- NiSi, (001) film, about 11 Å thick, with Al for the outermost Si: LDA D(E) averaged from about 0.2 eV below to about 0.2 eV above EF 0.340 states/eV per atom
- AgIn2 (P-3m1): PBE D(E) averaged from about 0.2 eV below to about 0.2 eV above EF 0.332 states/eV per atom, Fermi-surface average of vF 9.817 10⁵ m/s
- FeTi2S4 (C2/m, no. 12): LDA D(E) averaged from about 0.2 eV below to about 0.2 eV above EF 0.518 states/eV per atom
- Sb4As3Br3 (C2/m, no. 12), nanosheet, 2 monolayers: LDA D(E) averaged from about 0.2 eV below to about 0.2 eV above EF 0.129 states/eV per atom
- Au2CuSn3(10-10) slab (P-3m1, no. 164), slab thickness = 3.7 Å: vdW-DF-cx D(E) averaged from about 0.2 eV below to about 0.2 eV above EF 0.494 states/eV per atom
- IrNiGeSi (Pmc2_1, no. 26): rev-vdW-DF2 D(E) averaged from about 0.2 eV below to about 0.2 eV above EF 0.322 states/eV per atom
- WVN2 (P-3m1), (10-10) surface, 9.7 Å film: PBE D(E) averaged from about 0.2 eV below to about 0.2 eV above EF 0.494 states/eV per atom
- NbCrAlC (P-6m2), (11-20) surface, 4.5 Å film: r2SCAN D(E) averaged from about 0.2 eV below to about 0.2 eV above EF 0.775 states/eV per atom
- InGaSb2(010) slab (Cm, no. 8), slab thickness = 8.6 Å: r2SCAN+D3(BJ)-ATM D(E) averaged from about 0.2 eV below to about 0.2 eV above EF 0.303 states/eV per atom
- Mo2VS4Se2 (Cm, no. 8), nanosheet, 1-layer: r2SCAN D(E) averaged from about 0.2 eV below to about 0.2 eV above EF 0.461 states/eV per atom
- HfN(10-10) slab (P6_3/mmc, no. 194), slab thickness = 5.5 Å: LDA (remark: doubtful) D(E) averaged from about 0.2 eV below to about 0.2 eV above EF 0.332 states/eV per atom
- MnFePtCo(110) slab (P4mm, no. 99), slab thickness = 8.2 Å: LDA D(E) averaged from about 0.2 eV below to about 0.2 eV above EF 0.835 states/eV per atom, spin polarisation in the vicinity of the Fermi level -36.36 %, largest local spin magnetic moment μ_spin 3.768 μB